LiZn2GaSe4 (I-42m), neutral Ga-on-Li antisite, 40-atom cell | DFT (r2SCAN) | mean outward relaxation of the nearest neighbours around the defect 0.263 angstrom | maximum atomic displacement in the host lattice 0.264 angstrom
BeGePAs (I2₁2₁2₁), neutral point defect Va_P, simulation box of 64 atoms | DFT (r2SCAN) | mean outward relaxation of the nearest neighbours around the defect 0.068 angstrom | maximum atomic displacement in the host lattice 0.403 angstrom
Cd₈Se₇Te (Pm), neutral point defect Va_Se (site 2 of 5), simulation box of 32 atoms | hybrid DFT (HSE06) | mean outward relaxation of the nearest neighbours around the defect -0.270 angstrom | maximum atomic displacement in the host lattice 0.748 angstrom
Fr2TlTaO4 (Imm2), neutral Ta vacancy, 32-atom cell | DFT (r2SCAN) | mean outward relaxation of the nearest neighbours around the defect -0.425 angstrom | maximum atomic displacement in the host lattice 1.097 angstrom
double perovskite OsLiBa₂O₆, neutral point defect Va_Ba, simulation box of 40 atoms | DFT (r2SCAN) | mean outward relaxation of the nearest neighbours around the defect 0.042 angstrom | maximum atomic displacement in the host lattice 0.057 angstrom
In₂NiPt₃La₂ (P3m1), neutral point defect Ni_Pt (next to 3 In, 4 La, 1 Ni and 3 Pt), simulation box of 32 atoms | DFT (r2SCAN) | mean outward relaxation of the nearest neighbours around the defect -0.019 angstrom | maximum atomic displacement in the host lattice 0.043 angstrom
TiMo5Ge2 (P-4m2), neutral Mo vacancy (next to 4 Ge, 8 Mo and 2 Ti), 32-atom cell | DFT (r2SCAN) | mean outward relaxation of the nearest neighbours around the defect -0.017 angstrom | maximum atomic displacement in the host lattice 0.147 angstrom
GaCuHfSc (F-43m), neutral point defect Va_Hf, simulation box of 32 atoms | DFT (r2SCAN) | mean outward relaxation of the nearest neighbours around the defect 0.007 angstrom | maximum atomic displacement in the host lattice 0.365 angstrom
SrAgVTe3 (P21/m), neutral V-on-Ag antisite, 24-atom cell | DFT (r2SCAN) | mean outward relaxation of the nearest neighbours around the defect -0.064 angstrom | maximum atomic displacement in the host lattice 0.331 angstrom
AuPtCa₂N (P4/mmm), neutral point defect Va_Pt, simulation box of 30 atoms | DFT (r2SCAN) | mean outward relaxation of the nearest neighbours around the defect -0.007 angstrom | maximum atomic displacement in the host lattice 0.102 angstrom
WYN₃ (R3c), neutral point defect Y_W, simulation box of 40 atoms | DFT (r2SCAN) | mean outward relaxation of the nearest neighbours around the defect 0.298 angstrom | maximum atomic displacement in the host lattice 0.382 angstrom
Ti₃AsN (Cmcm), neutral point defect N_As, simulation box of 30 atoms | DFT (r2SCAN) | mean outward relaxation of the nearest neighbours around the defect -0.114 angstrom | maximum atomic displacement in the host lattice 0.166 angstrom